First-principles data

Crystal, Symmetry, Case, Functional, Result
Ti4SiC2Sb, P-6m2, -, r²SCAN, calculated energy band gap 0.00 eV
AlRu4Nb3, "I4/mmm, #139", -, SevenNet-0 (machine-learned potential), elastic stiffness c44 29.38 GPa; Poisson's ratio (Voigt–Reuss–Hill average) 0.432; polycrystalline longitudinal elastic wave velocity vl 5.114 km s⁻¹; transverse wave speed cT in a polycrystalline solid 1.770 km s⁻¹; elastic Debye temperature θD 240.1 K
InAu2Ni, "P4/mmm, #123", -, PET-OMat-S (machine-learned potential), volume 16.9 Å3/atom
KRb2F3, I4/mmm, -, DD-r2SCANH, calculated energy band gap 9.09 eV
Tl2HSBr, "P21/m, #11", +2% [100] uniaxial strain, r²SCAN, volume 27.4 Å3/atom
InPt2Al, "Pmm2, #25", -, BLYP, formation energy per atom -0.75 eV atom⁻¹
ZnHgCd2Te4, "P-4m2, #115", -, r²SCAN, formation energy per atom -0.46 eV atom⁻¹
LiInS2, P-4m2, -, LDA, bulk modulus B0 46 GPa